Calculated properties

PET-MAD (a learned potential) gives the Cu Σ13(134) GB with interstitial S at site 1 a segregation energy per defect of -0.548 eV, a boundary energy of 0.643 J/m² and an excess volume of 0.683 Å.